Calculated properties

Compound & Symmetry & Theory & Calculated smallest direct gap [eV] & Calculated SOC-corrected band gap [eV] \\
\hline
Tl$_{2}$HfSi$_{3}$O$_{9}$ & P6$_{3}$/m, #176 & HSE06 hybrid DFT & 4.55 & 4.36 \\